| Formula | System | Theory | Remark | net atomic charge on the attacked Nb (Bader) [e] | Atoms-in-molecules (AIM) net charge of the leaving oxygen [e] | Bader charge of the molecule-derived O [e] | q_Bader(transferred H) [e] |
|---|---|---|---|---|---|---|---|
| amorphous phase of Nb₂O₅ | reaction Nb-O + H2O → Nb-OH + H-O of one molecule with one Nb-O bond, in the product state after cleavage of one typical Nb–O bond (length 2 Å, Nb–O–Nb angle 163°, Nb center bound to 6 O, departing O to 2 Nb) | r²SCAN+rVV10 | a learned potential made the glass; other bonds change too; the attacked bond doesn't fully break | 2.86 | -1.26 | -1.29 | 0.62 |